Simulation summary

With r²SCAN+rVV10, we obtain for Ir(Mo) in 2H-MoTe2 a shortest Ir–Te bond length, q = +1 of 2.60 Å and an iridium displacement from the lattice site in the +1 charge state of 0.34 Å.

Calculations on the Zn_Ni defect at a site 5.2 Å under the (100) surface of ferromagnetically ordered Ni with r²SCAN+rVV10 on rescaled rev-vdW-DF2 geometries (remark: the same calculation in rev-vdW-DF2 missed its lab check on pure metals) yield a substitution energy ΔE_sub (Zn source: solid Zn, Ni sink: bulk ferromagnetic Ni) of -0.41 eV.